First-principles data

| crystal | symmetry | theory | remark | hole effective mass m$_{h}$* harmonically averaged over directions [m0] |
|---|---|---|---|---|
| MgCd2HgSe4 | Pmm2 | DFT (PBEsol) | doubtful | 0.158 |